Calculated properties

Q: What does r2SCAN give for a Zn-site vacancy in cubic ZnS?
A: The (0/2−) level relative to the valence band maximum is 0.44 eV.